Task: estimate the ωB97M-V//r2SCAN+rVV10 result for the reaction AsH3(g) → AsH2* + H* (dissociative adsorption; AsH2 goes to the In atom and H to the As atom) at two bonded surface atoms (bare In and bare As) on clean InAs(110) surface (1.57 nm² cell) (remark: not checked against measurements).
Answer: binding energy before reaction (negative if bound) -0.62 eV and energy of the product relative to the separated reactants -0.72 eV